Simulation summary

La4IrAsS2 [P2/m, no. 10] by r²SCAN+rVV10 → per-atom electron population of the occupied As(4s) states 1.4, occupied As 4s band center relative to the Fermi level -10.41 eV, per-atom electron population of the occupied As(4p) states 3.7, occupied As 4p band center relative to the Fermi level -2.40 eV, per-atom electron population of the occupied S(3p) states 4.6, occupied S 3p band center relative to the Fermi level -4.24 eV